compound & symmetry & case & theory & remark & substitution energy [eV] \\
\hline
ordered SrSi$_{0.25}$Ge$_{0.75}$ & Pmm2, orthorhombic & substitutional arsenic impurity at the germanium site (site 3 of 3), 1/12 substitution & DFT-r2SCAN & - & -0.42 \\
2H-TaSe2 & P63/mmc & Sn substituting for Se, 1 in 16 & BEEF-vdW & - & 2.16 \\
In$_3$Ni$_2$ & P-3m1, trigonal & substitutional manganese impurity at the indium site (11-fold site), 1/18 substitution & DFT-r2SCAN & - & 0.24 \\
kesterite-type ZnCu$_2$GeTe$_4$ & - & substitutional gallium impurity at the copper site (site 1 of 2), 1/10 substitution & optB88-vdW & doubtful: it includes the strain energy of another functional's geometry & -0.03 \\
ordered Mg$_{0.5}$Hg$_{0.5}$Se & Pmn2$_1$, orthorhombic & substitutional iodine impurity at the selenium site (next to 1 Hg and 3 Mg), 1/16 substitution & r2SCAN+SOC & doubtful: it includes the strain energy of another functional's geometry & 0.95 \\
Cu$_2$AgSbTe$_4$ & I-42m, tetragonal & substitutional bismuth impurity at the tellurium site, 1/20 substitution & DFT-r2SCAN & - & 0.89 \\
ZrHfAsP & P6$_3$mc, hexagonal & substitutional niobium impurity at the zirconium site, 1/8 substitution & r2SCAN+SOC & doubtful: it includes the strain energy of another functional's geometry & 1.46 \\
PdSrSi$_3$ & I4mm, tetragonal & substitutional germanium impurity at the silicon site (5-fold site), 1/27 substitution & SevenNet-l3i5 (machine-learned potential) & - & 0.00 \\
Zn$_5$Hg$_2$MgS$_8$ & P3m1, trigonal & substitutional aluminum impurity at the zinc site (site 4 of 5), 1/15 substitution & r2SCAN+rVV10 & - & 0.42 \\
MoTaS$_4$ & R3m, rhombohedral & substitutional iron impurity at the tantalum site, 1/4 substitution & rVV10 & - & 1.58 \\
AlGa$_3$N$_3$P & R3m, rhombohedral & substitutional arsenic impurity at the nitrogen site, 1/12 substitution & PBEsol+D3(BJ) & doubtful: it includes the strain energy of another functional's geometry & 1.73 \\
Sn$_3$As$_2$Se$_6$ & P-3, trigonal & substitutional lead impurity at the tin site (6-fold site), 1/9 substitution & MS-PBEl & doubtful: it includes the strain energy of another functional's geometry & -0.36 \\
BaCaGe & Pnma & Bi substituting for Ca, 1 in 8 & DFT-r2SCAN & - & 0.71 \\
Sn$_2$AsTe & P-3m1, trigonal & substitutional chlorine impurity at the tellurium site (site 2 of 2), 1/9 substitution & DFT (LDA) & doubtful: it includes the strain energy of another functional's geometry & -1.01 \\
Ga$_4$Cr & R-3m, rhombohedral & substitutional tungsten impurity at the chromium site, 1/5 substitution & r2SCAN+rVV10 & - & 0.32 \\
TlKCl$_2$ & R3m, rhombohedral & substitutional barium impurity at the potassium site, 1/7 substitution & DFT (LDA) & doubtful: it includes the strain energy of another functional's geometry & -0.51 \\
Heusler GaMnCo$_2$ & Fm-3m, cubic & substitutional titanium impurity at the gallium site, 1/8 substitution & DFT-r2SCAN & doubtful & -0.57 \\
Li$_8$N$_2$Te & I4$_1$md, tetragonal & substitutional arsenic impurity at the nitrogen site, 1/8 substitution & MS-PBEl & doubtful: it includes the strain energy of another functional's geometry & -0.40 \\
Cd2HgS3 & Cm & P substituting for S (site 2 of 6), 1 in 18 & DFT-r2SCAN & - & 2.33 \\
Ga$_3$InZn & P1, triclinic & substitutional cadmium impurity at the zinc site, 1/5 substitution & PET-OMAD-S (machine-learned potential) & - & 0.16 \\
wurtz-stannite ZnAg$_2$SiS$_4$ & - & substitutional boron impurity at the silicon site, 1/4 substitution & DFT-HSE06 & - & 2.28 \\
Pt$_9$YMg$_2$ & P4/mmm, tetragonal & substitutional tin impurity at the magnesium site, 1/4 substitution & DFT-r2SCAN & - & 0.74 \\
CaCu4In & F-43m & Zr substituting for Ca, 1 in 4 & DFT-PBEsol & - & -0.30 \\
HfSrO$_3$ & R-3c, rhombohedral & substitutional niobium impurity at the hafnium site, 1/6 substitution & r2SCAN+D3(BJ) & doubtful: it includes the strain energy of another functional's geometry & 3.26 \\
Mo$_3$Zn$_2$O$_8$ & P6$_3$mc, hexagonal & substitutional silicon impurity at the oxygen site (next to 2 Mo and 1 Zn), 1/16 substitution & mBEEF & doubtful: it includes the strain energy of another functional's geometry & 4.18 \\
Sn$_3$Pb$_4$Se$_2$Te$_5$ & Cm, monoclinic & substitutional antimony impurity at the lead site (site 4 of 4), 1/12 substitution & PET-OMAD-S (machine-learned potential) & - & 0.74 \\
Ta2MoAlN2 & P4/nmm & Ga substituting for Al, 1 in 8 & DFT-PBEsol & - & 0.32 \\
Mg5Pt6Al & Immm & Fe substituting for Pt (13-fold site), 1 in 12 & DFT-r2SCAN & - & 2.29 \\
ZnMn$_3$C & Pm-3m, cubic & substitutional cadmium impurity at the zinc site, 1/7 substitution & MACE-MPA-0 (machine-learned potential) & - & 0.70 \\
Zr2AgS4 & I41/amd & Ta substituting for Zr, 1 in 8 & DFT-r2SCAN & - & 2.23 \\
MgZn2-type Tc$_2$Sc & - & substitutional magnesium impurity at the scandium site, 1/12 substitution & DFT-r2SCAN & - & 1.10 \\
Cu$_2$MgSiS$_4$ & Pmn2$_1$, orthorhombic & substitutional tantalum impurity at the magnesium site, 1/4 substitution & DFT-PBEsol & - & 4.03 \\